Simulation summary

crystal; space group; case; method; result
NaGdSe2; R-3m; -; r2SCAN with spin–orbit coupling; "magnetic anisotropy constant K 0.10 MJ/m³; magnetic anisotropy energy (MAE) 0.064 meV per magnetic atom"
VTi3GaSe8; R3m, rhombohedral; -; r2SCAN with spin–orbit coupling; "magnetic anisotropy constant K -0.054 MJ/m³; magnetic anisotropy energy (MAE) -0.096 meV per magnetic atom"
Zn4Au2Mg; R-3m, rhombohedral; -; r2SCAN; "Au quadrupolar coupling constant CQ (absolute value) 125 MHz; highest ν_NQR(Au) 62.6 MHz"
Sb2Te3; P-3m1; holes; HSE06 with spin–orbit coupling; "maximum S²σ/τ at 300 K 14 ×10¹⁰ W/(m K² s); maximum S²σ/τ at 600 K 40 ×10¹⁰ W/(m K² s); maximum S²σ/τ at 900 K 72 ×10¹⁰ W/(m K² s)"